With r²SCAN, we obtain for CoGe2 in Cmce (-1.5% biaxial strain in the (100) plane) a longest center-to-vertex distance in the Co coordination polyhedron of 2.547 Å and an ε_zz (z normal to the (100) plane) of 1.099 %.

With HSE06, we obtain for Cl5CoFSn in P1, no. 1 a longest center-to-vertex distance in the Co coordination polyhedron of 2.508 Å.

With r²SCAN+D3(BJ), we obtain for CoAsO4 in C2/m (at 6 GPa) a longest center-to-vertex distance in the Co coordination polyhedron of 1.894 Å and a relative volume variation of -8.534 %.

Calculations on CoPtSe4 in P2/m (+3% uniaxial strain along [010]) with r²SCAN+rVV10 yield a longest center-to-vertex distance in the Co coordination polyhedron of 2.406 Å and a strain averaged over the two transverse directions of -0.855 %.